bare Cu(111), surface Cu atom (bonded to 9 Cu, and to I of the adsorbate; 0.2 Å below the adsorbate-free surface's top heavy atom) beside intact adsorbed IF5, coverage 1.14 per nm² by r²SCAN+rVV10 (remark: partly dissociated, with a bond stretched by over 18%) → min. Cu-Cu bond distance 2.35 Å, longest Cu-Cu bond distance 2.64 Å, d(Cu–I_ads) 2.46 Å